Task: estimate the r2SCAN molecular dynamics result for the recoil ejection of CuCl from the surface of initially clean Cu(111) with 9.1 Cl atoms added per nm² (kick along the outward normal to the group CuCl as a whole with ligands that it shared with its neighbours, which has 9 Cu-Cu, 2 Cu-Cl and 2 Cl-Cu bonds to the surface and whose Cu lies 1.60 Å below the highest atom, 0.66 nm² cell at 0 K, one trajectory after a recoil of 5.297 eV).
Answer: maximum restoring force on CuCl 2.10 eV/Å, CuCl rise at max. force 0.690 Å, emission angle θ with respect to the surface normal as the CuCl comes clear 25 deg, translational kinetic energy of CuCl parallel to the surface at the moment of escape 0.07 eV, ro-vibrational KE of CuCl upon detachment from the surface 0.41 eV and slab kinetic energy at the moment of CuCl escape 1.02 eV